{"compound": "InAuZrTe3", "system": "slab model of the (010) surface, about 8 Å thick (on the ordered crystal's own axes), with Hg for the outermost In", "method": "DFT (PBEsol)", "vacuum work function [eV]": 5.19}
{"compound": "YbHg2", "space_group": "P6/mmm", "method": "PET-OMat-S (machine-learned potential)", "lowest optical phonon frequency at Γ (imaginary shown as negative) [1/cm]": 11.18}
{"compound": "FeCo2Ni", "space_group": "P4mm, #99", "method": "PBEsol+SOC", "total magnetic moment per atom [μB/atom]": 1.57}
{"compound": "(100)-oriented MgHgS2 surface", "space_group": "Pna21, #33", "system": "14.2 Å film", "method": "rSCAN", "remark": "doubtful: it includes the strain energy of another functional's geometry", "surface energy γ [J/m^2]": 0.40}